DFT results

At the r2SCAN+rVV10 level, the 180° domain wall on the (112̄0) plane in wurtzite ZnO (armchair-type inversion domain boundary, (0001) biaxial strain +1%) shows a mean Zn bond length inside a domain of 1.974 Å, a mean bond distance around Zn atoms at the domain wall of 1.973 Å and a mean bond length l_av of Zn at the top of the barrier to domain-wall motion of 1.988 Å.
According to r2SCAN+rVV10, anatase TiO2 with 2 Zn for Ti and 4 Ta for Ti in 12 formula units (lowest arrangement found, stress-free, space group P-1) (remark: not checked against measurements) has a mean zinc–ligand distance of 2.053 Å, a shortest Zn–ligand distance of 2.001 Å, an effective CN of Zn atoms of 5.6, a largest zinc shift from the ideal position of 0.02 Å, a mean tantalum–ligand distance of 1.971 Å and a shortest Ta–ligand distance of 1.917 Å.
According to r2SCAN+rVV10, the 180° domain wall on (11-20) in wurtzite ZnSe (the armchair inversion boundary) has a mean Zn bond length inside a domain of 2.444 Å, a mean bond distance around Zn atoms at the domain wall of 2.444 Å and a mean bond length l_av of Zn at the top of the barrier to domain-wall motion of 2.434 Å.
According to r2SCAN+rVV10, the 180° domain wall on the (112̄0) plane in wurtzite Zn₀.₉₁₇Be₀.₀₈₃O (armchair IDB, one randomly generated alloy supercell, N = 240 sites) has a mean Zn bond length inside a domain of 1.965 Å, a mean Be bond length inside a domain of 1.694 Å, a mean bond distance around Zn atoms at the domain wall of 1.964 Å and a mean bond distance around Be atoms at the domain wall of 1.690 Å.
At the r2SCAN+rVV10 level, the 180° domain wall on the (101̄0) plane in wurtzite Zn₀.₉₁₇Ca₀.₀₈₃O (zigzag IDB*, single disorder realization, 216 sites) shows a mean Zn bond length inside a domain of 1.971 Å, a mean Ca bond length inside a domain of 2.195 Å, a mean bond distance around Zn atoms at the domain wall of 1.971 Å and a mean bond distance around Ca atoms at the domain wall of 2.264 Å.
According to r2SCAN+rVV10, the 180° domain wall on the (101̄0) plane in wurtzite Zn₀.₇₅₀Be₀.₂₅₀O (zigzag IDB*, single disorder realization, 216 sites) has a mean Zn bond length inside a domain of 1.960 Å, a mean Be bond length inside a domain of 1.691 Å, a mean bond distance around Zn atoms at the domain wall of 1.960 Å and a mean bond distance around Be atoms at the domain wall of 1.677 Å.
According to r2SCAN+rVV10, the 180° domain wall on the (213̄0) plane in wurtzite Zn₀.₉₁₇Mg₀.₀₈₃O (IDB* inversion domain boundary, kinks every 2½ unit cells, wall step by motion of these kinks, one realization of random disorder on 216 sites) has a mean Zn bond length inside a domain of 1.968 Å, a mean Mg bond length inside a domain of 1.958 Å, a mean bond distance around Zn atoms at the domain wall of 1.967 Å and a mean bond distance around Mg atoms at the domain wall of 1.957 Å.
According to r2SCAN+rVV10, the 180° domain wall on the (314̄0) plane in wurtzite ZnS (kinked IDB*, kink spacing 3½ cells, migrating by kink motion) has a mean Zn bond length inside a domain of 2.326 Å, a mean bond distance around Zn atoms at the domain wall of 2.323 Å and a mean bond length l_av of Zn at the top of the barrier to domain-wall motion of 2.320 Å.
At the r2SCAN+rVV10 level, perovskite SrTiO3 with 1 Zn for Ti and 2 La for Sr in 8 formula units (lowest arrangement found, stress-free, space group P1) (remark: not checked against measurements) shows a mean zinc–ligand distance of 2.050 Å, a shortest Zn–ligand distance of 2.024 Å, an effective CN of Zn atoms of 6, a largest zinc shift from the ideal position of 0.05 Å and a largest oxygen shift from the ideal position of 0.32 Å.
According to r2SCAN+rVV10, the 180° domain wall on the (213̄0) plane in wurtzite Zn₀.₈₃₃Mg₀.₁₆₇O (IDB* inversion domain boundary, kinks every 2½ unit cells, wall step by motion of these kinks, one realization of random disorder on 216 sites) has a mean Zn bond length inside a domain of 1.969 Å, a mean Mg bond length inside a domain of 1.959 Å, a mean bond distance around Zn atoms at the domain wall of 1.968 Å and a mean bond distance around Mg atoms at the domain wall of 1.956 Å.